We ran r2SCAN on V14Cd3C7 (R3m) and found that its magnetic moment is 0.0 μB per atom. When LaNi9Ge2 (#141) is calculated with r2SCAN, the magnetic moment is 0.0 μB per atom. We ran r2SCAN+rVV10 on Mg3ZnSc8Se16 (#160) and found that its magnetic moment is 0.0 μB per atom. We ran r2SCAN+rVV10 on CsMnO4 (Pnma) and found that its magnetic moment is 0.0 μB per atom. When Li3Mg2NbO6 (Fddd) is calculated with r2SCAN, the magnetic moment is 0.0 μB per atom. We ran r2SCAN on CdZnSn2N4 (#31) and found that its magnetic moment is 0.0 μB per atom. When Ag6BiO8(CO3) (#9) is calculated with r2SCAN+rVV10, the magnetic moment is 0.0 μB per atom. When Co3Rh (#12) is calculated with r2SCAN, the magnetic moment is 1.7 μB per atom. When K8FeSb7S16 (#5) is calculated with r2SCAN+rVV10 (remark: the magnetic order is undecided), the magnetic moment is 0.2 μB per atom. We ran r2SCAN on Zn19S18 (#156) and found that its magnetic moment is 0.0 μB per atom. We ran LDA on G-phase Hf6Pd16Si7 and found that its magnetic moment is 0.0 μB per atom. We ran r2SCAN on BaSrGeO4 (Pnma) and found that its magnetic moment is 0.0 μB per atom. When La3AlS6 (#36) is calculated with HSE06, the magnetic moment is 0.0 μB per atom. We ran r2SCAN on Mn8Co15AuSn8 (#216) and found that its magnetic moment is 1.3 μB per atom. We ran r2SCAN on NiRuSi2 (#4) and found that its magnetic moment is 0.0 μB per atom. When SrIrIn4 (#51) is calculated with r2SCAN, the magnetic moment is 0.0 μB per atom.